First-principles data

formula & functional & remark & index of refraction (n) for 633 nm light \\
\hline
Zn$_{0.52}$Al$_{0.36}$Ga$_{0.12}$O$_{1.24}$ glass & r²SCAN with HSE06's shift & a learned potential made the glass & 1.837 \\
Si$_{0.05}$C$_{0.4}$O$_{0.05}$H$_{0.5}$ glass (1.916 g/cm3) & r²SCAN with HSE06's shift & a learned potential made the glass; this method failed a lab check: refractive index & 1.906 \\
amorphous B52N48 at 2.474 g/cm³ & r²SCAN with HSE06's shift & a learned potential made the glass; this method failed a lab check: refractive index & 2.219 \\
Si–B–N glass (30 at.% Si, 15 at.% B and 55 at.% N, 2.854 g/cm3) & r²SCAN with HSE06's shift & a learned potential made the glass; this method failed a lab check: refractive index & 2.053 \\
amorphous Ga29In29Sn29Zn13 oxide & r²SCAN with HSE06's shift & a learned potential made the glass & 2.031 \\
amorphous Si67La19Al14 oxynitride with 30% N & r²SCAN with HSE06's shift & a learned potential made the glass & 1.808 \\
H-B-N-C glass (22 at.% B, 22 at.% N and 8 at.% C, balance H, 1.651 g/cm3) & r²SCAN with HSE06's shift & a learned potential made the glass; this method failed a lab check: refractive index & 1.829 \\
Si$_{0.75}$La$_{0.25}$O$_{1.875}$ glass & r²SCAN with HSE06's shift & a learned potential made the glass & 1.650 \\
silicon lanthanum aluminum oxynitride glass (La/(Si+La+Al) = 0.19, Al/(Si+La+Al) = 0.14, N/(N+O) = 0.6) & r²SCAN with HSE06's shift & a learned potential made the glass & 1.981 \\
Si$_{0.33}$N$_{0.27}$O$_{0.1}$H$_{0.3}$ glass (2.539 g/cm3) & r²SCAN with HSE06's shift & a learned potential made the glass; this method failed a lab check: refractive index & 1.938 \\
silicon lanthanum boron oxynitride glass (La/(Si+La+B) = 0.35, B/(Si+La+B) = 0.15, N/(N+O) = 0.3) & r²SCAN with HSE06's shift & a learned potential made the glass & 1.899 \\
amorphous H42C23Si20N15 at 2.361 g/cm³ & r²SCAN with HSE06's shift & a learned potential made the glass; this method failed a lab check: refractive index & 2.067 \\
amorphous C38Si24B20N18 at 3.048 g/cm³ & r²SCAN with HSE06's shift & a learned potential made the glass; this method failed a lab check: refractive index & 2.616 \\
H-B-N-C glass (27 at.% B, 23 at.% N and 5 at.% C, balance H, 1.897 g/cm3) & r²SCAN with HSE06's shift & a learned potential made the glass; this method failed a lab check: refractive index & 1.931 \\
Zn$_{0.74}$Mg$_{0.15}$Zr$_{0.11}$O$_{1.11}$ glass & r²SCAN with HSE06's shift & a learned potential made the glass & 1.991 \\
amorphous B37N31Si17H15 at 2.636 g/cm³ & r²SCAN with HSE06's shift & a learned potential made the glass; this method failed a lab check: refractive index & 2.948 \\
B-N-H glass (45 at.% N and 10 at.% H, balance B, 2.559 g/cm3) & r²SCAN with HSE06's shift & a learned potential made the glass; this method failed a lab check: refractive index & 2.141 \\
Ga$_{0.6}$Sn$_{0.31}$In$_{0.09}$O$_{1.66}$ glass & r²SCAN with HSE06's shift & a learned potential made the glass & 1.977 \\
amorphous Si58Al33Ti9 oxide & r²SCAN with HSE06's shift & a learned potential made the glass & 1.573 \\
Si-C-H glass (33 at.% C and 21 at.% H, balance Si, 2.357 g/cm3) & r²SCAN with HSE06's shift & a learned potential made the glass; this method failed a lab check: refractive index & 2.768 \\
B-N-H glass (30 at.% N and 11 at.% H, balance B, 1.821 g/cm3) & r²SCAN with HSE06's shift & a learned potential made the glass; this method failed a lab check: refractive index & 2.223 \\
Zn$_{0.58}$Ga$_{0.42}$O$_{1.21}$ glass & r²SCAN with HSE06's shift & a learned potential made the glass & 1.960 \\
amorphous C52B20N16Si12 at 3.275 g/cm³ & r²SCAN with HSE06's shift & a learned potential made the glass; this method failed a lab check: refractive index & 2.893 \\
Si–N glass (58 at.% Si and 42 at.% N, 2.717 g/cm3) & r²SCAN with HSE06's shift & a learned potential made the glass; this method failed a lab check: refractive index & 2.947 \\
amorphous Si63H37 at 2.067 g/cm³ & r²SCAN with HSE06's shift & a learned potential made the glass; this method failed a lab check: refractive index & 3.544 \\
Zn$_{0.64}$In$_{0.36}$O$_{1.18}$ glass & r²SCAN with HSE06's shift & a learned potential made the glass & 2.173 \\
Zn$_{0.5}$Si$_{0.3}$Ge$_{0.2}$O$_{1.5}$ glass & r²SCAN with HSE06's shift & a learned potential made the glass & 1.734 \\
Si–B–C–N glass (22 at.% Si, 36 at.% B, 24 at.% C and 18 at.% N, 2.424 g/cm3) & r²SCAN with HSE06's shift & a learned potential made the glass; this method failed a lab check: refractive index & 2.819 \\
amorphous Zn67W20In13 oxide & r²SCAN with HSE06's shift & a learned potential made the glass & 2.055 \\
Al$_{0.7}$La$_{0.3}$O$_{1.5}$ glass & r²SCAN with HSE06's shift & a learned potential made the glass & 1.807 \\
amorphous H50Si33N17 at 2.175 g/cm³ & r²SCAN with HSE06's shift & a learned potential made the glass; this method failed a lab check: refractive index & 2.267 \\
amorphous Zn68In32 oxide & r²SCAN with HSE06's shift & a learned potential made the glass & 2.167 \\